{"formula": "CrSiTeS2", "case": "sheet", "xc": "SevenNet-l3i5 (machine-learned potential)", "remark": "not the ground state; doubtful: the cell and its end members may not have kept one structure", "alloy formation energy referenced to the corresponding CrSiTe3 and CrSiS3 sheets [meV per atom]": 30.94}